DFT results

- chalcopyrite ZnSiSb₂: HSE06 calculated direct band gap 1.30 eV
- wurtzite boron antimonide: HSE06 calculated direct band gap 1.97 eV